Formula & Symmetry & System & Method & Calculated band gap [eV] \\
\hline
LaBi2O4Br & P4/mmm & +1.6% uniaxial strain along [100], other dimensions held & DD-r2SCANH & 2.5 \\
TiSi2C3 & P3m1 & -2% uniaxial strain parallel to [0001] & HSE06 hybrid DFT & 2.1 \\